Simulation summary

H interstitial in a stack of monoclinic HfO2(010) between two Mo(110) electrodes, inside the monoclinic HfO2 film, 3.5 Å off the outer plane of electrode atoms at interface no. 1, 9.4×10¹³ defects per square centimeter
functional: HSE
remark: one site in one model; the defect moves or rebonds away from this site; only its sign was checked against measurements
shift in electron barrier height (positive if the EWF increases): -0.10 eV

B interstitial in a metal–insulator–metal stack of amorphous Al2O3 with Ru(0001) electrodes, 1.5 Å from the outermost atomic plane of the electrode at interface 1, 10.5×10¹³ cm⁻²
functional: r²SCAN
remark: one site in one model; only its sign was checked against measurements
shift in electron barrier height (positive if the EWF increases): 0.01 eV

Nb-substituted Hf site in an a-HfO2 layer stack contacted by TiN(001) electrodes, interface #1, 2.1 Å from the electrode's outermost atomic layer, first shell of 1 N and 5 O, 8.6×10¹³/cm²
functional: LAK
remark: one site in one model; only its sign was checked against measurements
shift in electron barrier height (positive if the EWF increases): 0.13 eV